Task: estimate the r²SCAN result for ScNi2Sb (scandium nickel antimonide) in P63/mmc, no. 194.
Answer: real part of the relative permittivity at 633 nm 0.66 and imaginary part of the dielectric constant at a wavelength of 633 nm 12

Task: estimate the r²SCAN result for the Ti-Pd-Pt compound Ti2Pd3Pt3 in P63/mmc, no. 194.
Answer: real part of the relative permittivity at 633 nm 14 and imaginary part of the dielectric constant at a wavelength of 633 nm 43

Q: What does r2SCAN+rVV10 give for LaPtBi2 in P4/nmm?
A: The real part of the relative permittivity at 633 nm is -4.2 and the imaginary part of the dielectric constant at a wavelength of 633 nm is 13.

Q: What does r²SCAN give for the Pr-Rh-In compound PrRhIn in P-62m, no. 189?
A: The real part of the relative permittivity at 633 nm is 3.0 and the imaginary part of the dielectric constant at a wavelength of 633 nm is 17.

Q: What does r²SCAN give for the Y-Ru-In compound Y4RuIn in F-43m, no. 216?
A: The real part of the relative permittivity at 633 nm is 4.4 and the imaginary part of the dielectric constant at a wavelength of 633 nm is 18.

Q: What does r²SCAN give for Ca2AgAu3Sn4 in P-4m2?
A: The real part of the relative permittivity at 633 nm is -1.4 and the imaginary part of the dielectric constant at a wavelength of 633 nm is 9.9.

Task: estimate the r²SCAN result for the Mg-Pd-In compound MgPd5In2 in I4/mmm, no. 139.
Answer: real part of the relative permittivity at 633 nm -8.4 and imaginary part of the dielectric constant at a wavelength of 633 nm 12

Q: What does r²SCAN give for Cu5AlSi2 (copper aluminum silicide) in Pbam, no. 55?
A: The real part of the relative permittivity at 633 nm is -16 and the imaginary part of the dielectric constant at a wavelength of 633 nm is 15.

Task: estimate the r²SCAN result for YIr2Ge2 in P4/nmm.
Answer: real part of the relative permittivity at 633 nm -1.1 and imaginary part of the dielectric constant at a wavelength of 633 nm 16

Task: estimate the r²SCAN result for ScZrNi2Sb2 (scandium zirconium nickel antimonide) in I-42d, no. 122.
Answer: real part of the relative permittivity at 633 nm 17 and imaginary part of the dielectric constant at a wavelength of 633 nm 10

Q: What does r²SCAN give for Zr5SiSb2 in I4/mcm, no. 140?
A: The real part of the relative permittivity at 633 nm is 1.2 and the imaginary part of the dielectric constant at a wavelength of 633 nm is 16.

Task: estimate the r²SCAN result for the In-Al compound In5Al in I4/mcm, no. 140.
Answer: real part of the relative permittivity at 633 nm -39 and imaginary part of the dielectric constant at a wavelength of 633 nm 21

Q: What does r²SCAN give for the Ag-Au-Zn compound Ag2AuZn2 in C2/m, no. 12?
A: The real part of the relative permittivity at 633 nm is -17 and the imaginary part of the dielectric constant at a wavelength of 633 nm is 7.8.

Q: What does r²SCAN give for the Ba-Zn-Al compound BaZn2Al3 in P6/mmm, no. 191?
A: The real part of the relative permittivity at 633 nm is -9.2 and the imaginary part of the dielectric constant at a wavelength of 633 nm is 32.

Q: What does r²SCAN give for the Zr-Ti-Mo-Pt compound ZrTiMoPt in F-43m, no. 216?
A: The real part of the relative permittivity at 633 nm is 2.6 and the imaginary part of the dielectric constant at a wavelength of 633 nm is 27.

Q: What does r2SCAN+rVV10 give for SrSn3Se4 (strontium tin selenide) in Cmmm, no. 65?
A: The real part of the relative permittivity at 633 nm is 16 and the imaginary part of the dielectric constant at a wavelength of 633 nm is 15.

Task: estimate the r²SCAN result for BaAuInGe2 (barium gold indium germanide) in I4mm, no. 107.
Answer: real part of the relative permittivity at 633 nm -1.1 and imaginary part of the dielectric constant at a wavelength of 633 nm 10

Q: What does r²SCAN give for Sc2TaRh5B2 in P4/mbm?
A: The real part of the relative permittivity at 633 nm is 10 and the imaginary part of the dielectric constant at a wavelength of 633 nm is 18.

Q: What does r²SCAN give for the Sr-Ni-In compound SrNiIn6 in P4/mmm, no. 123?
A: The real part of the relative permittivity at 633 nm is -5.1 and the imaginary part of the dielectric constant at a wavelength of 633 nm is 30.

Q: What does r²SCAN give for the Fe-Rh compound Fe15Rh in Pm-3m, no. 221?
A: The real part of the relative permittivity at 633 nm is -0.76 and the imaginary part of the dielectric constant at a wavelength of 633 nm is 20.

Q: What does r²SCAN give for the Sc-Rh-Ga compound ScRhGa2 in Cmcm, no. 63?
A: The real part of the relative permittivity at 633 nm is -3.6 and the imaginary part of the dielectric constant at a wavelength of 633 nm is 14.

Q: What does r²SCAN give for Pr5B2C5 in P4/ncc, no. 130?
A: The real part of the relative permittivity at 633 nm is 4.2 and the imaginary part of the dielectric constant at a wavelength of 633 nm is 9.2.

Task: estimate the r²SCAN result for the Ta-Ru-Rh compound Ta3RuRh2 in Imma, no. 74.
Answer: real part of the relative permittivity at 633 nm 8.7 and imaginary part of the dielectric constant at a wavelength of 633 nm 22

Task: estimate the r²SCAN result for Ba2Au7Al12 in P-6.
Answer: real part of the relative permittivity at 633 nm -7.2 and imaginary part of the dielectric constant at a wavelength of 633 nm 24